Relaxed structures from a DFT study of Cd on Ga's site next to a vacancy of N in GaN (P63mc)

They can include metastable forms and reference structures, such as a clean host or a free molecule. Learned potentials proposed many of the starting structures, and made any amorphous part.

A periodic cell (CdGa77N77, charge +2), relaxed in HSE06:
155
Lattice="11.1469 -2.7582 5.178 -1.5924 -8.2745 10.356 6.3697 -5.5163 -10.356" pbc="T T T"
N 7.96 -6.435 -8.405
Ga 6.404 -7.373 -7.726
N 12.773 -7.164 -5.9
N 6.381 -7.354 -5.796
N 9.567 -7.361 -5.814
N 4.774 -4.602 -5.797
Ga 6.365 -9.197 -5.166
Ga 4.787 -6.44 -5.158
Ga 7.979 -6.437 -5.167
Ga 11.149 -6.403 -5.19
N 6.373 -9.196 -3.222
N 9.564 -9.204 -3.232
N 15.938 -9.192 -3.204
N 4.782 -6.435 -3.216
N 7.972 -6.435 -3.209
N 11.161 -6.442 -3.232
N 3.18 -3.677 -3.219
N 6.373 -3.679 -3.21
N 12.765 -9.212 -3.039
Ga 4.78 -10.105 -2.592
Ga 7.967 -10.115 -2.592
Ga 11.141 -10.127 -2.554
Ga 6.371 -7.36 -2.6
Ga 9.573 -7.367 -2.604
Ga 12.748 -7.348 -2.554
Ga 15.915 -7.319 -2.551
Ga 4.769 -4.599 -2.597
Ga 7.963 -4.598 -2.583
Ga 14.343 -10.119 -2.539
N 3.191 -1.841 -0.652
N 6.367 -12.869 -0.636
N 4.78 -10.093 -0.64
N 7.963 -10.111 -0.637
N 11.139 -10.124 -0.607
N 14.357 -10.126 -0.608
N 6.366 -7.36 -0.646
N 9.568 -7.366 -0.642
N 3.185 -7.338 -0.645
N 12.738 -7.349 -0.608
N 4.76 -4.595 -0.645
N 7.958 -4.592 -0.581
N 11.155 -4.603 -0.644
Ga 7.966 -6.483 -0.066
Ga 6.318 -3.644 -0.06
Ga 11.138 -11.956 0.015
Ga 14.332 -11.957 0.02
Ga 4.816 -11.895 0.004
Ga 7.968 -11.944 0
Ga 3.192 -9.165 0.001
Ga 6.377 -9.193 -0.003
Ga 9.556 -9.204 0.006
Ga 12.742 -9.199 -0.008
Ga 4.774 -6.437 -0.02
Ga 11.149 -6.438 0.001
Ga 14.325 -6.438 0.013
Ga 3.167 -3.676 -0.014
Ga 1.653 -0.908 0.005
N 9.538 -14.696 1.93
N 12.739 -9.193 1.948
N 4.773 -6.453 1.924
N 7.955 -6.451 1.946
N 1.59 -6.435 1.948
N 3.164 -3.669 1.928
N 6.33 -3.652 1.946
N 9.566 -3.662 1.946
N 4.774 -11.957 1.951
N 11.144 -11.956 1.961
N 14.335 -11.95 1.96
N 7.955 -11.947 1.952
N 3.185 -9.196 1.951
N 6.368 -9.196 1.953
N 9.548 -9.19 1.962
N 11.136 -6.43 1.96
Ga 7.943 -4.584 2.084
Ga 6.373 -12.869 2.597
Ga 9.547 -12.864 2.592
Ga 12.743 -12.86 2.592
Ga 4.77 -10.112 2.584
Ga 7.959 -10.115 2.588
Ga 11.152 -10.115 2.577
Ga 14.33 -10.11 2.584
Ga 3.177 -7.362 2.586
Ga 6.344 -7.363 2.565
Ga 9.562 -7.36 2.573
Ga 12.737 -7.361 2.582
Ga 1.594 -4.604 2.592
Ga 4.726 -4.624 2.555
Ga 11.157 -4.6 2.572
Ga 3.193 -1.841 2.589
Ga 6.37 -1.777 2.558
N 14.332 -15.605 4.533
N 6.369 -12.874 4.548
N 9.542 -12.839 4.543
N 12.764 -12.832 4.54
N 1.582 -10.127 4.54
N 4.76 -10.133 4.538
N 7.956 -10.104 4.547
N 11.159 -10.11 4.531
N 3.158 -7.395 4.535
N 6.345 -7.364 4.528
N 9.555 -7.347 4.536
N 12.72 -7.348 4.535
N 4.627 -4.717 4.453
N 1.561 -4.604 4.537
N 11.146 -4.599 4.536
Ga 12.741 -14.651 5.19
Ga 4.776 -11.968 5.19
Ga 7.954 -11.951 5.186
Ga 11.154 -11.95 5.171
Ga 6.334 -9.251 5.178
Ga 3.164 -9.213 5.176
Ga 9.58 -9.248 5.177
Ga 12.745 -9.189 5.176
Ga 4.72 -6.464 5.184
Ga 1.585 -6.443 5.172
Ga 11.154 -6.439 5.202
Ga 3.155 -3.696 5.167
Cd 6.286 -3.63 5.195
Ga 7.944 -6.827 5.317
Ga 9.889 -3.468 5.323
N 12.742 -14.707 7.136
N 7.96 -11.951 7.145
N 11.148 -11.95 7.124
N 3.18 -9.196 7.126
N 6.368 -9.186 7.124
N 9.557 -9.189 7.122
N 1.588 -6.436 7.126
N 4.769 -6.44 7.13
N 7.965 -6.446 7.147
N 11.142 -6.433 7.138
Ga 9.564 -12.878 7.753
Ga 12.737 -12.865 7.768
Ga 1.591 -10.114 7.755
Ga 4.769 -10.107 7.756
Ga 7.964 -10.107 7.756
Ga 11.152 -10.119 7.766
Ga 0.003 -7.351 7.762
Ga 3.172 -7.357 7.764
Ga 6.33 -7.359 7.796
Ga 9.584 -7.371 7.803
N 4.777 -10.092 9.708
N 7.968 -10.097 9.706
N 11.139 -10.118 9.716
N 9.55 -7.356 9.731
N 3.18 -7.349 9.713
N 6.368 -7.347 9.725
Ga 11.152 -11.953 10.35
Ga 8.004 -11.924 10.29
Ga 3.18 -9.178 10.344
Ga 6.376 -9.183 10.343
Ga 9.563 -9.192 10.359
N 11.14 -11.95 12.307
N 6.386 -9.18 12.284
N 9.556 -9.192 12.311
Ga 7.96 -10.086 12.926

A periodic cell (CdGa77N77), relaxed in HSE06:
155
Lattice="11.1469 -2.7582 5.178 -1.5924 -8.2745 10.356 6.3697 -5.5163 -10.356" pbc="T T T"
N 7.965 -6.434 -8.401
Ga 6.373 -7.351 -7.767
N 6.381 -7.353 -5.814
N 9.558 -7.359 -5.81
N 12.739 -7.353 -5.818
N 4.777 -4.596 -5.814
Ga 6.365 -9.197 -5.189
Ga 4.791 -6.435 -5.176
Ga 7.966 -6.435 -5.191
Ga 11.15 -6.433 -5.194
N 6.356 -9.191 -3.245
N 9.554 -9.208 -3.224
N 12.752 -9.19 -3.244
N 15.929 -9.193 -3.227
N 4.782 -6.435 -3.222
N 7.966 -6.441 -3.215
N 11.145 -6.441 -3.217
N 3.183 -3.678 -3.224
N 6.371 -3.681 -3.224
Ga 9.556 -7.368 -2.664
Ga 4.769 -10.113 -2.593
Ga 7.933 -10.133 -2.595
Ga 11.174 -10.133 -2.593
Ga 14.337 -10.112 -2.586
Ga 6.364 -7.367 -2.593
Ga 12.747 -7.366 -2.593
Ga 15.926 -7.355 -2.593
Ga 4.777 -4.598 -2.589
Ga 7.963 -4.594 -2.592
N 7.854 -10.144 -0.691
N 11.256 -10.146 -0.69
N 6.367 -12.878 -0.636
N 4.741 -10.114 -0.642
N 14.367 -10.113 -0.637
N 3.186 -7.354 -0.637
N 6.375 -7.358 -0.639
N 12.735 -7.358 -0.638
N 4.778 -4.597 -0.636
N 7.969 -4.612 -0.636
N 11.137 -4.615 -0.636
N 3.187 -1.838 -0.636
Cd 9.554 -8.83 -0.127
Ga 4.778 -11.952 -0.006
Ga 14.33 -11.954 -0.007
Ga 7.965 -11.923 -0.01
Ga 11.144 -11.924 -0.008
Ga 6.347 -9.216 -0.008
Ga 12.76 -9.216 -0.005
Ga 4.771 -6.435 -0.001
Ga 7.935 -6.427 0.016
Ga 11.174 -6.428 0.019
Ga 14.337 -6.435 0.002
Ga 3.184 -3.674 -0.001
Ga 6.363 -3.675 0.001
Ga 9.555 -3.677 0.006
Ga 1.595 -0.915 0
N 14.326 -11.951 1.947
N 6.361 -9.194 1.949
N 4.779 -6.436 1.95
N 9.554 -14.706 1.952
N 4.776 -11.951 1.951
N 7.961 -11.943 1.951
N 11.143 -11.944 1.951
N 3.178 -9.196 1.951
N 12.745 -9.193 1.952
N 1.592 -6.436 1.954
N 7.969 -6.432 1.953
N 11.14 -6.433 1.956
N 3.186 -3.677 1.953
N 6.371 -3.677 1.951
N 9.555 -3.676 1.953
N 9.553 -9.161 2.075
Ga 6.374 -12.863 2.582
Ga 9.552 -12.859 2.58
Ga 12.73 -12.864 2.582
Ga 4.775 -10.113 2.586
Ga 7.972 -10.099 2.584
Ga 11.134 -10.099 2.584
Ga 14.33 -10.115 2.586
Ga 3.184 -7.358 2.583
Ga 6.368 -7.365 2.586
Ga 9.554 -7.352 2.641
Ga 12.741 -7.363 2.59
Ga 1.594 -4.598 2.589
Ga 4.778 -4.598 2.585
Ga 7.964 -4.589 2.592
Ga 11.147 -4.589 2.596
Ga 3.187 -1.837 2.584
Ga 6.369 -1.833 2.583
N 14.329 -15.631 4.541
N 6.368 -12.873 4.543
N 9.549 -12.871 4.543
N 12.727 -12.873 4.539
N 1.59 -10.116 4.542
N 4.774 -10.113 4.542
N 3.184 -7.36 4.533
N 6.374 -7.356 4.536
N 12.738 -7.352 4.543
N 1.592 -4.602 4.54
N 4.78 -4.6 4.537
N 7.964 -4.596 4.538
N 11.149 -4.597 4.544
N 7.952 -10.116 4.553
N 11.154 -10.116 4.554
N 9.554 -7.334 4.583
Ga 12.74 -14.708 5.174
Ga 11.142 -11.95 5.176
Ga 14.315 -11.953 5.175
Ga 4.778 -11.95 5.176
Ga 7.959 -11.948 5.176
Ga 3.185 -9.194 5.177
Ga 6.369 -9.195 5.179
Ga 9.553 -9.194 5.166
Ga 12.737 -9.194 5.178
Ga 1.59 -6.446 5.168
Ga 4.777 -6.443 5.169
Ga 7.955 -6.43 5.192
Ga 11.151 -6.429 5.193
Ga 3.185 -3.689 5.167
Ga 6.373 -3.676 5.169
Ga 9.556 -3.677 5.178
N 12.737 -14.711 7.13
N 7.96 -11.957 7.134
N 11.141 -11.959 7.134
N 3.183 -9.198 7.13
N 6.367 -9.196 7.133
N 9.552 -9.196 7.127
N 1.59 -6.45 7.111
N 4.776 -6.449 7.112
N 7.956 -6.434 7.139
N 11.15 -6.433 7.142
Ga 9.551 -12.869 7.764
Ga 12.737 -12.873 7.766
Ga 1.592 -10.113 7.768
Ga 4.776 -10.112 7.767
Ga 7.961 -10.112 7.763
Ga 11.143 -10.114 7.759
Ga 0.001 -7.355 7.77
Ga 3.184 -7.353 7.765
Ga 6.364 -7.357 7.774
Ga 9.551 -7.357 7.762
N 4.778 -10.118 9.72
N 7.963 -10.123 9.718
N 11.141 -10.123 9.713
N 6.372 -7.366 9.723
N 9.554 -7.361 9.714
N 3.185 -7.348 9.716
Ga 11.15 -11.954 10.358
Ga 3.185 -9.182 10.353
Ga 6.371 -9.194 10.355
Ga 9.553 -9.196 10.353
N 11.144 -11.955 12.307
N 6.369 -9.193 12.308
N 9.554 -9.195 12.306
Ga 7.962 -10.107 12.945

A periodic cell (CdGa77N77, charge +2), relaxed in DD-r2SCAN (18.4% exact exchange):
155
Lattice="11.0986 -2.7462 5.1569 -1.5855 -8.2385 10.3138 6.342 -5.4924 -10.3138" pbc="T T T"
N 7.925 -6.407 -8.371
Ga 6.376 -7.341 -7.694
N 12.718 -7.134 -5.875
N 6.353 -7.323 -5.772
N 9.525 -7.329 -5.791
N 4.754 -4.583 -5.774
Ga 11.102 -6.378 -5.168
Ga 6.338 -9.157 -5.144
Ga 4.767 -6.412 -5.135
Ga 7.945 -6.409 -5.145
N 6.346 -9.156 -3.208
N 9.523 -9.164 -3.219
N 15.868 -9.153 -3.191
N 4.762 -6.407 -3.202
N 7.938 -6.407 -3.196
N 11.112 -6.415 -3.219
N 3.166 -3.662 -3.206
N 6.345 -3.663 -3.197
N 12.711 -9.173 -3.028
Ga 4.759 -10.062 -2.581
Ga 7.933 -10.071 -2.581
Ga 6.344 -7.328 -2.588
Ga 9.532 -7.336 -2.593
Ga 4.749 -4.579 -2.586
Ga 7.929 -4.579 -2.571
Ga 11.093 -10.083 -2.545
Ga 14.281 -10.076 -2.527
Ga 12.693 -7.317 -2.545
Ga 15.846 -7.288 -2.541
N 6.339 -12.814 -0.633
N 7.928 -10.067 -0.634
N 11.091 -10.081 -0.606
N 14.295 -10.083 -0.604
N 4.759 -10.05 -0.637
N 3.172 -7.307 -0.642
N 6.338 -7.329 -0.643
N 9.526 -7.335 -0.639
N 12.683 -7.318 -0.606
N 4.74 -4.575 -0.641
N 7.923 -4.572 -0.578
N 11.106 -4.583 -0.641
N 3.176 -1.833 -0.649
Ga 7.932 -6.455 -0.064
Ga 6.291 -3.629 -0.058
Ga 7.933 -11.893 0.001
Ga 11.09 -11.904 0.015
Ga 14.27 -11.905 0.021
Ga 4.794 -11.845 0.005
Ga 6.349 -9.153 -0.003
Ga 9.514 -9.165 0.006
Ga 12.687 -9.16 -0.008
Ga 3.178 -9.126 0.001
Ga 4.753 -6.41 -0.019
Ga 11.101 -6.41 0.001
Ga 14.263 -6.411 0.013
Ga 3.153 -3.66 -0.013
Ga 1.645 -0.904 0.006
N 9.496 -14.633 1.922
N 4.753 -11.906 1.943
N 7.92 -11.896 1.944
N 3.171 -9.157 1.943
N 6.34 -9.157 1.945
N 12.684 -9.154 1.94
N 1.583 -6.408 1.94
N 4.752 -6.426 1.916
N 7.921 -6.424 1.939
N 3.15 -3.653 1.92
N 6.303 -3.637 1.94
N 9.524 -3.646 1.939
N 11.095 -11.905 1.953
N 14.273 -11.899 1.952
N 9.507 -9.151 1.954
N 11.088 -6.402 1.952
Ga 7.909 -4.565 2.082
Ga 4.705 -4.605 2.545
Ga 6.342 -1.769 2.548
Ga 6.345 -12.814 2.587
Ga 9.505 -12.808 2.582
Ga 12.687 -12.804 2.582
Ga 4.749 -10.069 2.574
Ga 7.924 -10.072 2.578
Ga 11.104 -10.071 2.567
Ga 14.268 -10.066 2.574
Ga 3.163 -7.331 2.576
Ga 6.316 -7.331 2.555
Ga 9.521 -7.329 2.563
Ga 12.682 -7.329 2.571
Ga 1.588 -4.584 2.582
Ga 11.109 -4.581 2.562
Ga 3.179 -1.833 2.579
N 4.608 -4.697 4.435
N 14.269 -15.538 4.514
N 6.341 -12.818 4.529
N 9.501 -12.785 4.525
N 12.708 -12.776 4.521
N 1.575 -10.084 4.522
N 4.739 -10.089 4.519
N 7.921 -10.06 4.529
N 11.11 -10.066 4.513
N 3.144 -7.364 4.516
N 6.317 -7.332 4.51
N 9.514 -7.315 4.517
N 12.665 -7.317 4.517
N 1.555 -4.584 4.519
N 11.097 -4.58 4.518
Ga 11.105 -11.899 5.15
Ga 3.144 -3.679 5.147
Ga 12.686 -14.587 5.169
Ga 4.756 -11.917 5.169
Ga 7.92 -11.9 5.165
Ga 3.15 -9.174 5.156
Ga 6.307 -9.21 5.157
Ga 9.538 -9.207 5.156
Ga 12.689 -9.149 5.155
Ga 1.578 -6.415 5.151
Ga 4.699 -6.436 5.163
Ga 11.106 -6.412 5.18
Cd 6.281 -3.627 5.165
Ga 7.91 -6.792 5.294
Ga 9.841 -3.456 5.299
N 12.687 -14.644 7.106
N 7.925 -11.9 7.116
N 11.099 -11.899 7.095
N 3.166 -9.156 7.097
N 6.341 -9.146 7.095
N 9.515 -9.149 7.093
N 1.582 -6.408 7.097
N 4.749 -6.413 7.1
N 7.93 -6.418 7.117
N 11.093 -6.405 7.109
Ga 9.523 -12.823 7.722
Ga 12.682 -12.809 7.737
Ga 1.584 -10.071 7.724
Ga 4.748 -10.064 7.725
Ga 7.929 -10.064 7.725
Ga 11.104 -10.075 7.735
Ga 0.003 -7.32 7.731
Ga 3.159 -7.325 7.733
Ga 6.303 -7.327 7.765
Ga 9.542 -7.339 7.771
N 7.933 -10.053 9.667
N 11.091 -10.075 9.677
N 4.756 -10.049 9.669
N 3.166 -7.318 9.674
N 6.34 -7.315 9.685
N 9.508 -7.324 9.691
Ga 7.969 -11.873 10.25
Ga 11.104 -11.902 10.308
Ga 9.522 -9.152 10.317
Ga 3.166 -9.139 10.302
Ga 6.348 -9.143 10.301
N 6.358 -9.14 12.233
N 11.092 -11.899 12.257
N 9.515 -9.153 12.262
Ga 7.925 -10.043 12.874

A periodic cell (CdGa77N77), relaxed in DD-r2SCAN (18.4% exact exchange):
155
Lattice="11.0986 -2.7462 5.1569 -1.5855 -8.2385 10.3138 6.342 -5.4924 -10.3138" pbc="T T T"
N 7.931 -6.406 -8.365
Ga 6.346 -7.319 -7.734
N 6.354 -7.322 -5.789
N 9.517 -7.328 -5.786
N 12.684 -7.321 -5.793
N 4.757 -4.576 -5.79
Ga 6.337 -9.157 -5.167
Ga 4.77 -6.408 -5.154
Ga 7.931 -6.408 -5.168
Ga 11.102 -6.406 -5.171
N 6.329 -9.151 -3.231
N 9.513 -9.169 -3.21
N 12.696 -9.15 -3.23
N 15.86 -9.154 -3.212
N 4.762 -6.407 -3.208
N 7.932 -6.413 -3.201
N 11.096 -6.414 -3.203
N 3.169 -3.663 -3.21
N 6.343 -3.666 -3.21
Ga 9.514 -7.336 -2.651
Ga 4.749 -10.069 -2.581
Ga 7.9 -10.089 -2.583
Ga 11.125 -10.09 -2.581
Ga 14.274 -10.068 -2.574
Ga 6.336 -7.335 -2.582
Ga 12.693 -7.334 -2.582
Ga 15.858 -7.323 -2.581
Ga 4.756 -4.578 -2.577
Ga 7.928 -4.574 -2.58
N 7.823 -10.098 -0.686
N 11.204 -10.1 -0.685
N 6.34 -12.822 -0.632
N 4.721 -10.07 -0.638
N 14.305 -10.069 -0.634
N 3.173 -7.322 -0.633
N 6.347 -7.326 -0.635
N 12.68 -7.326 -0.635
N 4.758 -4.578 -0.632
N 7.935 -4.593 -0.633
N 11.089 -4.596 -0.633
N 3.174 -1.83 -0.632
Cd 9.513 -8.768 -0.134
Ga 4.758 -11.9 -0.005
Ga 7.932 -11.869 -0.008
Ga 11.094 -11.871 -0.007
Ga 14.267 -11.903 -0.006
Ga 6.32 -9.177 -0.006
Ga 12.705 -9.176 -0.003
Ga 4.751 -6.407 0.001
Ga 7.9 -6.4 0.018
Ga 11.126 -6.401 0.02
Ga 14.275 -6.407 0.004
Ga 3.17 -3.659 0
Ga 6.336 -3.66 0.003
Ga 9.513 -3.66 0.007
Ga 1.589 -0.911 0.002
N 9.513 -14.642 1.945
N 4.755 -11.9 1.944
N 7.926 -11.892 1.944
N 11.095 -11.892 1.944
N 14.265 -11.899 1.94
N 3.165 -9.156 1.944
N 6.333 -9.154 1.942
N 12.69 -9.153 1.945
N 1.585 -6.408 1.946
N 4.759 -6.409 1.943
N 7.934 -6.404 1.946
N 11.092 -6.405 1.949
N 3.172 -3.662 1.946
N 6.343 -3.661 1.944
N 9.514 -3.66 1.946
N 9.512 -9.121 2.063
Ga 6.347 -12.808 2.573
Ga 9.511 -12.804 2.571
Ga 12.675 -12.808 2.573
Ga 4.755 -10.069 2.577
Ga 7.938 -10.055 2.572
Ga 11.085 -10.056 2.573
Ga 14.268 -10.071 2.577
Ga 3.17 -7.326 2.574
Ga 6.341 -7.333 2.577
Ga 9.513 -7.32 2.633
Ga 12.686 -7.331 2.581
Ga 1.587 -4.579 2.58
Ga 4.757 -4.579 2.576
Ga 7.929 -4.569 2.583
Ga 11.099 -4.569 2.587
Ga 3.174 -1.829 2.575
Ga 6.342 -1.825 2.574
N 14.267 -15.564 4.524
N 6.341 -12.817 4.526
N 9.508 -12.816 4.525
N 12.672 -12.817 4.521
N 1.583 -10.072 4.524
N 4.754 -10.07 4.524
N 7.918 -10.073 4.534
N 11.105 -10.072 4.535
N 3.171 -7.328 4.515
N 6.347 -7.324 4.519
N 12.683 -7.32 4.525
N 1.585 -4.583 4.523
N 4.759 -4.58 4.52
N 7.929 -4.576 4.521
N 11.101 -4.577 4.527
N 9.513 -7.302 4.566
Ga 9.511 -9.155 5.146
Ga 1.584 -6.418 5.149
Ga 4.757 -6.416 5.149
Ga 3.171 -3.673 5.148
Ga 6.345 -3.66 5.149
Ga 12.685 -14.645 5.154
Ga 4.757 -11.898 5.156
Ga 7.925 -11.896 5.156
Ga 11.094 -11.898 5.155
Ga 14.253 -11.902 5.156
Ga 3.171 -9.155 5.158
Ga 6.342 -9.155 5.159
Ga 12.682 -9.155 5.158
Ga 7.921 -6.402 5.173
Ga 11.103 -6.401 5.174
Ga 9.515 -3.661 5.158
N 12.682 -14.647 7.102
N 7.926 -11.905 7.106
N 11.093 -11.907 7.105
N 3.17 -9.158 7.102
N 6.34 -9.156 7.105
N 9.511 -9.156 7.099
N 1.584 -6.423 7.083
N 4.756 -6.422 7.084
N 7.921 -6.406 7.112
N 11.102 -6.405 7.114
Ga 9.51 -12.813 7.733
Ga 12.682 -12.817 7.736
Ga 1.585 -10.069 7.738
Ga 4.755 -10.068 7.736
Ga 7.927 -10.068 7.733
Ga 11.095 -10.071 7.729
Ga 0.001 -7.323 7.74
Ga 3.17 -7.322 7.735
Ga 6.336 -7.325 7.744
Ga 9.51 -7.326 7.732
N 4.757 -10.074 9.682
N 7.928 -10.079 9.68
N 11.092 -10.08 9.674
N 3.171 -7.317 9.677
N 6.343 -7.334 9.684
N 9.512 -7.33 9.675
Ga 11.102 -11.902 10.317
Ga 6.343 -9.154 10.314
Ga 9.512 -9.157 10.313
Ga 3.172 -9.142 10.312
N 11.096 -11.904 12.258
N 6.342 -9.153 12.259
N 9.513 -9.156 12.257
Ga 7.927 -10.064 12.894

A periodic cell (CdGa77N77, charge +2), relaxed in r2SCAN:
155
Lattice="11.1433 -2.7573 5.1844 -1.5919 -8.2718 10.3687 6.3676 -5.5145 -10.3687" pbc="T T T"
N 7.958 -6.433 -8.416
Ga 6.402 -7.371 -7.736
N 12.77 -7.167 -5.907
N 6.379 -7.352 -5.805
N 9.564 -7.359 -5.823
N 4.773 -4.6 -5.807
Ga 6.364 -9.195 -5.171
Ga 4.786 -6.437 -5.163
Ga 7.977 -6.436 -5.173
Ga 11.148 -6.409 -5.193
N 6.371 -9.193 -3.227
N 9.561 -9.201 -3.236
N 15.932 -9.19 -3.208
N 4.781 -6.433 -3.221
N 7.97 -6.434 -3.216
N 11.157 -6.441 -3.237
N 3.179 -3.677 -3.224
N 6.37 -3.678 -3.218
N 12.763 -9.21 -3.047
Ga 4.778 -10.103 -2.594
Ga 7.965 -10.112 -2.594
Ga 11.138 -10.123 -2.56
Ga 6.37 -7.357 -2.601
Ga 9.569 -7.365 -2.605
Ga 12.744 -7.347 -2.561
Ga 15.91 -7.317 -2.555
Ga 4.768 -4.597 -2.599
Ga 7.961 -4.597 -2.588
Ga 14.339 -10.116 -2.539
N 3.186 -1.84 -0.653
N 6.365 -12.865 -0.638
N 4.778 -10.091 -0.641
N 7.96 -10.108 -0.639
N 11.136 -10.121 -0.611
N 14.353 -10.123 -0.608
N 6.364 -7.358 -0.647
N 9.563 -7.363 -0.643
N 3.184 -7.336 -0.647
N 12.734 -7.347 -0.612
N 4.759 -4.593 -0.645
N 7.955 -4.591 -0.592
N 11.15 -4.602 -0.645
Ga 7.963 -6.477 -0.062
Ga 6.32 -3.646 -0.057
Ga 11.135 -11.952 0.015
Ga 14.328 -11.953 0.021
Ga 4.813 -11.895 0.007
Ga 7.966 -11.941 0.002
Ga 3.19 -9.163 0.003
Ga 6.375 -9.191 -0.002
Ga 9.552 -9.201 0.006
Ga 12.738 -9.197 -0.007
Ga 4.772 -6.436 -0.018
Ga 11.145 -6.436 0.002
Ga 14.32 -6.437 0.014
Ga 3.166 -3.675 -0.012
Ga 1.647 -0.907 0.008
N 9.535 -14.692 1.931
N 12.735 -9.191 1.95
N 4.771 -6.452 1.926
N 7.952 -6.449 1.95
N 3.163 -3.668 1.93
N 9.562 -3.661 1.949
N 4.773 -11.953 1.953
N 11.14 -11.952 1.962
N 7.953 -11.944 1.953
N 14.33 -11.947 1.961
N 3.183 -9.194 1.952
N 6.366 -9.193 1.954
N 9.545 -9.187 1.963
N 1.59 -6.434 1.95
N 11.133 -6.429 1.961
N 6.327 -3.651 1.95
Ga 7.94 -4.583 2.123
Ga 6.371 -12.865 2.601
Ga 9.544 -12.86 2.596
Ga 12.739 -12.855 2.596
Ga 4.769 -10.108 2.589
Ga 7.956 -10.113 2.593
Ga 11.148 -10.111 2.582
Ga 14.325 -10.106 2.588
Ga 3.175 -7.36 2.591
Ga 6.342 -7.361 2.57
Ga 9.559 -7.358 2.578
Ga 12.733 -7.359 2.586
Ga 1.595 -4.602 2.597
Ga 4.724 -4.624 2.561
Ga 11.153 -4.599 2.577
Ga 3.192 -1.84 2.593
Ga 6.367 -1.776 2.563
N 14.325 -15.6 4.536
N 9.541 -12.84 4.547
N 12.759 -12.826 4.544
N 1.582 -10.124 4.545
N 4.76 -10.128 4.543
N 11.153 -10.105 4.537
N 3.157 -7.393 4.54
N 6.343 -7.36 4.533
N 9.552 -7.343 4.54
N 12.716 -7.346 4.54
N 4.631 -4.715 4.46
N 1.565 -4.602 4.543
N 11.14 -4.599 4.541
N 6.367 -12.87 4.552
N 7.954 -10.103 4.551
Ga 12.736 -14.645 5.197
Ga 4.775 -11.964 5.196
Ga 7.953 -11.949 5.193
Ga 11.149 -11.947 5.179
Ga 3.163 -9.211 5.185
Ga 6.336 -9.246 5.187
Ga 9.573 -9.242 5.186
Ga 12.74 -9.186 5.184
Ga 4.719 -6.462 5.191
Ga 1.584 -6.44 5.18
Ga 11.15 -6.438 5.209
Ga 3.161 -3.693 5.177
Cd 6.333 -3.657 5.185
Ga 7.941 -6.8 5.318
Ga 9.863 -3.478 5.322
N 12.738 -14.702 7.143
N 11.144 -11.947 7.132
N 3.178 -9.194 7.135
N 6.366 -9.185 7.133
N 9.554 -9.187 7.131
N 1.588 -6.434 7.134
N 4.767 -6.439 7.137
N 11.139 -6.432 7.146
N 7.958 -11.948 7.151
N 7.962 -6.444 7.156
Ga 9.56 -12.875 7.764
Ga 12.733 -12.861 7.779
Ga 1.589 -10.111 7.766
Ga 4.767 -10.105 7.767
Ga 7.961 -10.106 7.768
Ga 11.149 -10.116 7.777
Ga 3.171 -7.355 7.775
Ga 6.328 -7.357 7.806
Ga 9.581 -7.369 7.812
Ga 0.003 -7.349 7.773
N 4.774 -10.09 9.72
N 7.964 -10.095 9.719
N 11.136 -10.115 9.727
N 9.548 -7.354 9.742
N 3.179 -7.347 9.724
N 6.366 -7.344 9.736
Ga 7.997 -11.924 10.306
Ga 11.148 -11.95 10.364
Ga 3.178 -9.176 10.358
Ga 6.373 -9.181 10.357
Ga 9.56 -9.19 10.373
N 11.136 -11.947 12.321
N 6.383 -9.176 12.298
N 9.553 -9.19 12.325
Ga 7.957 -10.082 12.943
